Simulation summary

formula; space group; case; theory; remark; average volume per atom [Å³ per atom]
Cu2Sc2STe3; C2, no. 5; +1.5% (100) biaxial strain; optPBE-vdW; -; 24
MnFe2Co; R-3m, no. 166; -; BEEF-vdW; -; 12
CsRb3Br8; Cm, no. 8; -; PET-OMAD-S (machine-learned potential); -; 41
In2GaAlAs3P; Cm, no. 8; -; HSE06; -; 25
Ga2Al3P5; I-4m2; -; HSE06; -; 20
La2AuCu; Pm, no. 6; -; r2SCAN+D3(BJ)-ATM+SOC; -; 26
BeTe; P42/mnm; -; r2SCAN; -; 24
Mn4Fe2SiGe5; Immm, no. 71; -; r2SCAN; -; 15
Pd2NiSn; P4/mmm, no. 123; -; BLYP; -; 17
Ti4Cu; I4/mmm, no. 139; -; SevenNet-l3i5 (machine-learned potential); -; 16
LaYAl2; P4/mmm, no. 123; -; HSE06; -; 25
NbHf2SiC4; P3m1; -; r2SCAN; -; 14
Be2CuInS4; I-42m, no. 121; -; PBEsol; -; 17
Pb2HgSnTe4; R3m; -; r2SCAN; -; 33
LaLuY2O6; Pm, no. 6; uniaxial strain ∥ [100]: -0.5%; PET-OMAD-S (machine-learned potential); doubtful: it relaxed to a cell whose proportions differ from the given one's by over 8%; 14
NaOsO3; R-3c; -; HSE06; -; 11
Mg2HgN2; C2/m, no. 12; -; HSE06; -; 15
full-Heusler HfPd2Sn; -; -1.6% (001) biaxial strain; LDA; -; 17
W3N; P6322; -; PBEsol; -; 13
Zn4SSe3; Pmmm, no. 47; -; HSE06; -; 18
Re3SnGe2; P6/mmm, no. 191; -; PBEsol; -; 18
Li2MgCdBiSb; Pmm2; -; PET-MAD-S 1.6 (machine-learned potential); -; 25
Rb3NbO4; Imm2, no. 44; -; SCAN+rVV10; -; 23
Na2PbI4; Cmmm; +2.4% biaxial strain in the (001) plane; r2SCAN; -; 41